First-principles data

PBEsol predicts that a neutral H interstitial in ZrInSb2 (Amm2) (24-atom cell) has a N(E) within ~0.4 eV of E_F of 0.357 states/eV per atom.
r2SCAN gives Ti2Ag (I4/mmm) a N(E) within ~0.4 eV of E_F of 0.735 states/eV per atom.
r2SCAN gives neutral antisite Si on the As sublattice (SiAs) in hexagonal MgRh6SiAs3 (P-6m2) (33-atom supercell) a N(E) within ~0.4 eV of E_F of 0.419 states/eV per atom.
LDA predicts that Fe substituting for Co in TiCo2P2 (P-3m1) (8.33% Fe) has a N(E) within ~0.4 eV of E_F of 0.765 states/eV per atom.
vdW-DF2 predicts that neutral antisite Pt on the Pd sublattice (PtPd) in trigonal Y3PtPd2Sn3 (P31m) (27-atom supercell) has a N(E) within ~0.4 eV of E_F of 0.392 states/eV per atom.
r2SCAN gives a neutral Zn-on-Ni antisite (site 2 of 2) in Ni6ZnSn (P-6m2) (24-atom cell) a N(E) within ~0.4 eV of E_F of 0.855 states/eV per atom and a largest local magnetic moment (spin contribution) of 0.239 μ_B.
HSE03 gives tetragonal LuNbSi (P4/nmm) a N(E) within ~0.4 eV of E_F of 0.656 states/eV per atom.
HSE06 predicts that Si at the Ga position (SiGa) in cubic Ir2ZnGa (Fm-3m) (1/8 substitution) has a N(E) within ~0.4 eV of E_F of 0.195 states/eV per atom.
r2SCAN+SOC gives a neutral missing La atom (VLa) in trigonal La2Pd3Zn6 (P31m) (33-atom supercell) a N(E) within ~0.4 eV of E_F of 0.460 states/eV per atom.
LDA predicts that a Zn substitutional (ZnTi) in α-Ti (1/36 substitution) has a N(E) within ~0.4 eV of E_F of 1.321 states/eV per atom.
r2SCAN gives neutral antisite Zr on the Bi sublattice (ZrBi) in tetragonal HfZrBi (I4mm) (27-atom supercell) a N(E) within ~0.4 eV of E_F of 0.777 states/eV per atom.
PBEsol gives a neutral Al vacancy (site 1 of 2) in V12MnAl3 (Pmmm) (32-atom cell) a N(E) within ~0.4 eV of E_F of 1.211 states/eV per atom.
PBEsol predicts that MgScIrNi (F-43m) has a N(E) within ~0.4 eV of E_F of 0.423 states/eV per atom.
optB88-vdW gives Cr at the As position (CrAs) in tetragonal Cu3AsSe4 (I-42m) (1/4 substitution) a N(E) within ~0.4 eV of E_F of 0.468 states/eV per atom, a spin polarization around the Fermi energy of 6.86 %, a total magnetization of the cell of 1.893 μ_B and a largest local magnetic moment (spin contribution) of 2.541 μ_B.
LDA gives As substituting for Si in Ti3FeAl3Si2 (P31m) (1 in 6) a N(E) within ~0.4 eV of E_F of 0.782 states/eV per atom.
optB88-vdW predicts that Ag at the Nb position (AgNb) in hexagonal NbAu2 (P6/mmm) (1/9 substitution) has a N(E) within ~0.4 eV of E_F of 0.421 states/eV per atom.
HSE06 predicts that a neutral missing Au atom (VAu) in trigonal AuSnSb (P3m1) (27-atom supercell) has a N(E) within ~0.4 eV of E_F of 0.459 states/eV per atom.
r2SCAN predicts that a neutral missing La atom (VLa) in CsCl-type LaIn (Pm-3m) (32-atom supercell) has a N(E) within ~0.4 eV of E_F of 0.674 states/eV per atom.
r2SCAN+rVV10 gives Cd substituting for Pd (next to 6 Al and 7 Pd) in Pd5Al3 (Pbam) (10% Cd) a N(E) within ~0.4 eV of E_F of 0.338 states/eV per atom.
r2SCAN gives orthorhombic Y2CuO4 (Cmce) a N(E) within ~0.4 eV of E_F of 0.135 states/eV per atom.
PBEsol predicts that neutral antisite Ni on the Cr sublattice (NiCr) in tetragonal Cr2Ir9Ni (P4/mmm) (48-atom supercell) has a N(E) within ~0.4 eV of E_F of 0.973 states/eV per atom, a spin polarization around the Fermi energy of 5.64 %, a total magnetization of the cell of 1.701 μ_B and a largest local magnetic moment (spin contribution) of 0.979 μ_B.
r2SCAN gives Cu substituting for Ag in Mg4La5Ag (P4/mmm) (1 in 4) a N(E) within ~0.4 eV of E_F of 0.994 states/eV per atom.
PBEsol predicts that orthorhombic Sr2Rh5Zn5 (Pmmm) has a N(E) within ~0.4 eV of E_F of 0.633 states/eV per atom.
r2SCAN gives pašavaite (Pd3Pb2Te2) a N(E) within ~0.4 eV of E_F of 0.308 states/eV per atom.